{"formula": "BaAlSi", "sg": "P-6m2, No. 187", "xc": "PBEsol", "formation energy from the elements [eV/atom]": -0.42}